Calculated properties

In experiments on Ga0.8In0.2As (alloy, F-43m), the band gap is 1.13 eV (film, 300 K, direct, epitaxial single crystal on (100) GaAs, n = 1e17 to 1e18 cm-3, electroreflectance). At the HLE16 level, orthorhombic InGa4As5 (Imm2, orthorhombic) shows a calculated band gap of 0.44 eV.
At the HSE06 hybrid DFT level, monoclinic NaSr2AcSe4 (P2/m, monoclinic) shows a calculated band gap of 2.47 eV.
At the DFT (PBEsol) level, tetragonal TiCu3Al2 (P4/mmm, tetragonal) shows an energy of formation of -0.22 eV/atom.
According to OFR2, tetragonal Ti2CrH2 (I4/mmm, tetragonal) has an energy of formation of -0.25 eV/atom.
At the DFT (PBEsol) level, hexagonal cesium orthoborate (Cs3BO3) (P63/m, hexagonal) shows an elastic Debye temperature of 118.3 K.
At the HSE06 hybrid DFT level, Fr2CuF5 (P4/mmm) shows a calculated band gap of 2.21 eV.
At the r2SCAN meta-GGA level, calcium ferrite-type strontium indate (+2.4% uniaxial strain along [001], other dimensions held) shows a mean distance to the nearest neighbour of 2.246 Å, a shortest distance from In to its first shell of neighbours of 2.178 Å and a longest distance from In to its first shell of neighbours of 2.248 Å.
According to DFT (PBEsol), tetragonal Ba4SbTe2Cl (I4/mmm, tetragonal) has a volume of 40.4 Å³/atom.